Computed values

According to r²SCAN+rVV10, Ca$_2$RbCl$_5$ (C2/m, monoclinic) has an enthalpy of formation of -2.63 eV/atom.
At the DFT (r2SCAN) level, the (11$\bar{2}$0) facet of WKO$_3$ (P6$_3$/mmc, hexagonal) shows a surface energy σ of 0.76 J m-2.
According to RPA, on RPBE's structures, the (001) facet of Ga$_2$Zn$_3$IrNi$_6$ (P1, triclinic) (sites: 1) has a C adsorption energy (RPA) of 2.27 eV.
At the DFT (r2SCAN) level, UZnO$_4$ (Imma, orthorhombic) shows a r2SCAN electronic dielectric constant of 5.36.
At the r²SCAN+rVV10 level, AgBaSF (P4/nmm, tetragonal) shows a calculated VBM–CBM gap of 1.92 eV.
At the DFT (r2SCAN) level, the (110) facet of RuFeTiSi (F$\bar{4}$3m, cubic) (without spin polarization) shows a WF of 4.38 eV.
At the r²SCAN+rVV10 level, IrTe3 (Im-3) shows a crystal density of 8.59 g/cm³, an energy relative to the most stable decomposition products of 265 meV per atom, a cohesive energy per atom of 3.80 eV/atom and a density of states at the Fermi level of 0.66 per eV per atom. When IrTe3 (phase not stated) is measured, the density is 9.5 g/cm³ (298 K).
At the DFT (r2SCAN) level, MgSnI4 (P-3m1) shows a r2SCAN electronic dielectric constant of 4.84.
According to DFT (r2SCAN), AlTi$_3$N (Cmcm, orthorhombic) has a net magnetization of 0.00 μ_B/atom.
According to DFT (r2SCAN), Cu$_3$Pt$_5$Co$_{15}$Ge (P$\bar{3}$m1, trigonal) has a crystal density of 12.18 g/cm³, an energy relative to the most stable decomposition products of 43 meV per atom, a cohesive energy per atom of 4.87 eV/atom and a density of states at the Fermi level of 0.52 per eV per atom.
At the DFT (r2SCAN) level, the (0001) facet of Hg$_2$Ti$_4$SiC$_2$ (P6$_3$/mmc, hexagonal) shows a surface energy σ of 0.94 J m-2.
According to hybrid DFT (HSE06), CuLa$_2$LiO$_2$Se$_2$ (P4/nmm, tetragonal) has a calculated VBM–CBM gap of 2.73 eV.